crystal  symmetry  method  maximum thickness-shear electromechanical coupling coefficient k² [%]  maximum effective transverse piezoelectric coefficient e31,f [C/m2]  energy-harvesting figure of merit FOM_max [GPa]
monoclinic La₂YB₁₀O₁₉  C2  PBEsol  0.9  0.20  0.47
orthorhombic Ag₂CdSiSe₂S₂  Fmm2  r2SCAN  4.1  0.32  1.2
trigonal InVSbF₆  P3  r²SCAN+U+rVV10 and HSE06  16.8  1.07  7.4
rhombohedral ZnInAsTe  R3m  r²SCAN+rVV10 and r²SCAN  0.1  0.07  0
BiZn2ScO6  R3  r2SCAN  2.7  0.82  2.9
BaCoRuO6  P312  r²SCAN+U and HSE06  1.3  0.43  1.3
orthorhombic calcium peroxide  Pna2₁  r2SCAN  0.4  0.11  0.14
β-selenium dioxide  -  r²SCAN+rVV10 and r²SCAN  23.3  0.49  3.0
monoclinic Cu₂Al₂Se₃S  C2  r2SCAN  0.2  0.08  0.1
Sn4TeS3  Pm  r²SCAN+rVV10 and r²SCAN  6.9  0.73  1.9
monoclinic KTbP₄O₁₂  P2₁  r2SCAN  2.0  0.37  2.1
tetragonal Mg₂RuO₄  P4₁22  r²SCAN and PBEsol+U  0.0  0.02  0.01